Calculated properties

monoclinic aluminum niobate; HISS; theoretical width of the largest electronic gap close to EF: 6.020 eV; theoretical HOMO-LUMO gap: 6.020 eV
Ta2Rh5Ni (#55); r²SCAN; lattice parameter a: 5.412 angstrom; unit cell dimension b: 10.80 angstrom; c: 3.850 angstrom